First-principles data

Compound, Space group, Case, Functional, Surface energy [J/m²]
NaZn₂GaSe₄, #121, (101) surface plane, DFT (r2SCAN), 0.3
Li₂CdI₄, #62, (101) surface plane, r²SCAN+rVV10, 0.2
Tl₂MnSnSe₄, #121, (110) surface plane, DFT (r2SCAN), 0.1
Al2SbAs, P-4m2, (113) surface, DFT (r2SCAN), 0.8
Ag2InGaO4, P-3m1, (11-20) surface, DFT (r2SCAN), 0.8
η-Ti₄Ni₂O, -, (100) surface plane, DFT (r2SCAN), 2.4
Ca₂La₂O₅, #64, (001) surface plane, DFT (r2SCAN), 1.1
LiMg3Ga3, Cmcm, (111) surface, DFT (r2SCAN), 0.7
HfNb₂Mo, #225, (331) surface plane, DFT (r2SCAN), 2.3
Y₄Pd₂InGe₄, #12, (201) surface plane, DFT (r2SCAN), 1.3
CdSb₂S₄, #12, (203̄) surface plane, DFT (r2SCAN), 0.2
SiSe, #62, (210) surface plane, r²SCAN+rVV10, 0.1